At the RPBE level, the Σ13(431)[-111] symmetric tilt GB in fcc Al (remark: the same calculation in r2SCAN missed its lab check) shows an excess energy of the grain boundary per unit area of 0.471 J/m².

At the RPBE level, the Σ51 (1 1 10)[1-10] symmetric tilt grain boundary in bcc Ta (remark: the same calculation in r2SCAN missed its lab check) shows an excess energy of the grain boundary per unit area of 1.036 J/m².

At the RPBE level, the Σ37 (750)[001] symmetric tilt grain boundary in bcc W (remark: the same calculation in r2SCAN missed its lab check) shows an excess energy of the grain boundary per unit area of 2.076 J/m².

According to r2SCAN, the Σ3 (22-1)/(001)[1-10] asymmetric tilt grain boundary in diamond-cubic C (remark: not checked against measurements; a lower structure may exist) has an excess energy of the grain boundary per unit area of 3.608 J/m² and an interfacial excess volume per unit area of 0.16 Å.